Computed values

compound, space group, case, method, remark, result
monoclinic Ta5WCN5, Pm, "substitutional F impurity at the N site (F_N) (site 1 of 5), 1 in 10", r2SCAN+SOC, -, DOS within ~0.4 eV of EF 0.269 states/eV per atom
zirconium triselenide (ZrSe3), -, "substitutional Sb impurity at the Se site (Sb_Se) (3-fold site) in a sheet, 8.33% Sb", GGA-PBEsol, "doubtful: the cells may differ in a second way, such as a distortion that only some of them made, so their differences needn't come from the stated change", DOS within ~0.4 eV of EF 0.285 states/eV per atom
Sc2PTe2, -, "substitutional Cl impurity at the Te site (Cl_Te) in a sheet, 7.14% Cl", GGA-PBEsol, -, DOS within ~0.4 eV of EF 0.442 states/eV per atom
monoclinic Ca2IrGaO6, C2/m, -, GGA-PBEsol, -, DOS within ~0.4 eV of EF 0.487 states/eV per atom; spin polarization near the Fermi level -24.00 %; largest local spin magnetic moment μ_spin 0.867 Bohr magnetons